- OH-terminated α-cristobalite SiO<sub>2</sub>(101) bearing 4.9 single Si–OH groups per square nanometer, surface O atom (bonded to Si, and to Si of the adsorbate; level with the adsorbate-free surface's top heavy atom) beside the adsorbed product of the step O-H* + SiMe2(NMe2)2 → O-SiMe2(NMe2)* + HNMe2, coverage 0.61 per nm²: PBEsol ΔSCF on r2SCAN+rVV10 geometries (remark: its lab check passed, but had no case like this; the product may have lower forms) BE(O 1s) relative to E<sub>vac</sub> of the surface prior to adsorption (single-line experimental calibration) 537.68 eV, O 1s BE shift from the substrate signal -0.26 eV
- HfO<sub>2</sub>(-111) (monoclinic, hydroxylated, 2.3 terminal OH nm⁻² + 2.3 bridging OH nm⁻²), surface O atom (bonded to 3 Hf, and to Hf of the adsorbate; 1.4 Å below the adsorbate-free surface's top heavy atom) beside the adsorbed product of the step O-H* + O-Hf(C5H5)(NMe2)2* → (O)2Hf(C5H5)(NMe2)* + HNMe2 (earlier: HfCp(NMe2)3 binds at O-H and loses NMe2 as HNMe2), coverage 0.76 per nm²: r2SCAN ΔSCF on r2SCAN+rVV10 geometries (remark: its lab check passed, but had no case like this; the product may have lower forms) BE(O 1s) relative to E<sub>vac</sub> of the surface prior to adsorption (single-line experimental calibration) 535.33 eV, O 1s BE shift from the substrate signal 0.12 eV, initial-state component of the O 1s binding energy shift with respect to the substrate line 0.12 eV, final-state contribution to the O 1s core-level shift relative to the substrate peak 0.00 eV
- Al<sub>2</sub>O<sub>3</sub> (amorphous, 7.2 surface OH per nm²), surface O atom (bonded to 3 Al; accepting an H bond from O; 2.9 Å below the adsorbate-free surface's top heavy atom) beside intact adsorbed BCl3, coverage 0.90 per nm²: r2SCAN ΔSCF on r2SCAN+rVV10 geometries (remark: its lab check passed, but had no case like this; one small patch, and a learned potential made the glass; the surface is metastable, as it has a lower form; a bond of the surface opens) BE(O 1s) relative to E<sub>vac</sub> of the surface prior to adsorption (single-line experimental calibration) 535.90 eV, O 1s BE shift from the substrate signal -0.13 eV, initial-state component of the O 1s binding energy shift with respect to the substrate line -0.22 eV, final-state contribution to the O 1s core-level shift relative to the substrate peak 0.09 eV
- clean Rh(111) surface, O atom (bonded to 3 Rh of the surface; one of 2 alike) of the adsorbed product of the step O2 → O* + O* (O2 dissociates at its O-O bond), coverage 1.01 per nm²: r2SCAN ΔSCF on r2SCAN+rVV10 geometries (remark: the product may have lower forms) binding energy E<sub>b</sub> of the oxygen 1s level with respect to the Fermi energy after calibration to one experimental line 529.77 eV
- amorphous InGaZnO4 with 6.9 OH per nm², surface O atom (bonded to Ga, and to Zn of the adsorbate; 0.7 Å above the adsorbate-free surface's top heavy atom) beside the adsorbed product of the step O-H* + O-ZnEt* → (O)2Zn* + C2H6 (earlier: ZnEt2 binds at O-H and loses Et as C2H6), coverage 0.86 per nm²: PBEsol ΔSCF on r2SCAN+rVV10 geometries (remark: its lab check passed, but had no case like this; one small patch, and a learned potential made the glass; the surface is metastable, as it has a lower form; the product may have lower forms) BE(O 1s) relative to E<sub>vac</sub> of the surface prior to adsorption (single-line experimental calibration) 534.90 eV, O 1s BE shift from the substrate signal 0.26 eV
- Ru(0001), with a quarter layer of O in hcp hollows (2×2), O atom (bonded to H and C, and to Ru of the surface; donating an H bond to O) of intact adsorbed iPrOH, coverage 0.99 per nm²: PBEsol ΔSCF on r2SCAN+rVV10 geometries binding energy E<sub>b</sub> of the oxygen 1s level with respect to the Fermi energy after calibration to one experimental line 532.96 eV